According to r2SCAN, the (100) surface of RhCo2 [P4/nmm] (3.9 Å film) has a net magnetic moment of 1.61 μB/atom.